DFT results

Task: estimate the transition-state theory on r2SCAN+rVV10 result for a single Ta adatom on Al(111) under 3% of biaxial tension (remark: not checked against measurements; the prefactor is assumed, and may be tenfold off).
Answer: per-path rate constant for adatom exchange with a surface atom at 25 °C 1.7e+10 s⁻¹, per-path rate constant for adatom exchange with a surface atom at 100 °C 7.1e+10 s⁻¹ and per-path rate constant for adatom exchange with a surface atom at 250 °C 3.8e+11 s⁻¹

Task: estimate the transition-state theory on PBEsol with r2SCAN+rVV10's prefactor result for a single Cu atom adsorbed on the Au(111) surface at a biaxial tensile strain of 1.5% (remark: not checked against measurements; the prefactor is assumed, and may be tenfold off).
Answer: per-path rate constant for adatom exchange with a surface atom at 25 °C 0.026 s⁻¹, per-path rate constant for adatom exchange with a surface atom at 100 °C 17 s⁻¹, per-path rate constant for adatom exchange with a surface atom at 250 °C 28000 s⁻¹ and per-path rate constant for adatom exchange with a surface atom at 400 °C 1.7e+06 s⁻¹

Q: What does transition-state theory on r2SCAN+rVV10 give for isolated Ir(ads) on biaxially strained Cu(110) (ε = −3%, compressive) (remark: not checked against measurements; the adatom is metastable, as it's lower once it enters or rearranges the surface; the adatom is partly embedded, or the surface buckles under it; the prefactor is assumed, and may be tenfold off; only a scale, as the barrier is under 3 kT)?
A: The per-path rate constant for adatom exchange with a surface atom at 250 °C is 3.6e+11 s⁻¹ and the per-path rate constant for adatom exchange with a surface atom at 400 °C is 6.4e+11 s⁻¹.